short-circuited SrRuO₃/BaTiO₃/SrRuO₃ (001) capacitor with a tetragonal P4mm film and RuO₂-terminated electrodes, 17 cation planes thick, ending in BaO, cubic perovskite SrRuO3 strained to fit the film, abrupt single-domain model, with Sr in place of all the outermost cations at its top interface, polarized toward the top interface, at the interface that the polarization points away from | r²SCAN+rVV10 (remark: not checked against measurements) | areal density of contacts between barium in the film and ruthenium in the electrode: 25.4 per nm² | shortest contact distance between film Ba and electrode Ru atoms: 3.45 Å | avg. contact length, film Ba to electrode Ru: 3.45 Å | areal density of contacts between barium in the film and strontium in the electrode: 6.4 per nm² | shortest contact distance between film Ba and electrode Sr atoms: 3.97 Å | avg. contact length, film Ba to electrode Sr: 3.97 Å
the reaction SiBrI3* → SiI3* + Br* on Si-terminated Mo3Si(110) | rev-vdW-DF2 (remark: this method missed its lab check; it probably has a faster way to split; no saddle was found on the path) | barrier along the proposed path, relative to the adsorbed reactant: 0.47 eV | energy of the highest point on the proposed path relative to the gas-phase reactant: -2.02 eV
α-GaN, chromium-on-gallium substitution, charge 0, spin 3/2, about C1 symmetry, nucleus: Ga with 4 N at 1.95 Å, 3.2 Å from the atom with the most spin | r²SCAN on HSE06 geometries (remark: the isotropic part lacks core polarization; in a test radical the isotropic part was over 25% off the all-electron value) | isotropic hyperfine parameter a(⁶⁹Ga): 32.2 MHz | b(⁶⁹Ga) (axial hf term, A∥ = a + 2b): 1.30 MHz
SiBr₂CH₃* → CH₃* + SiBr₂* on Si-terminated NbSi₂(10-12) | harmonic transition-state theory on r²SCAN+rVV10//rev-vdW-DF2 (remark: the same calculation in rev-vdW-DF2 missed its lab check on barriers) | log10 k_fwd (s⁻¹) at 200 °C: 1.8 | log10 k_fwd (s⁻¹) at 300 °C: 3.6 | log10 k_fwd (s⁻¹) at 400 °C: 4.9 | log10(k_rev/s⁻¹) at 300 °C, per site at unit coverages: 2.9